DFT results

Ag₂Au₃Sn [Cmmm] | r²SCAN | plasma frequency: 7.02 eV | rms Fermi velocity: 11.0 ×10⁵ m/s | resistivity times mean free path: 11.4 ×10⁻¹⁶ Ω m² | lowest plasma frequency: 6.31 eV | highest plasma frequency: 7.42 eV | resistivity times mean free path along best axis: 10.6 ×10⁻¹⁶ Ω m²
Ti2Ru5AlB2 [P4/mbm] | r²SCAN | elastic constant (C11): 420 GPa | elastic constant (C12): 190 GPa | elastic constant (C13): 151 GPa | elastic constant (C33): 485 GPa | elastic constant (C44): 136 GPa | elastic constant (C66): 137 GPa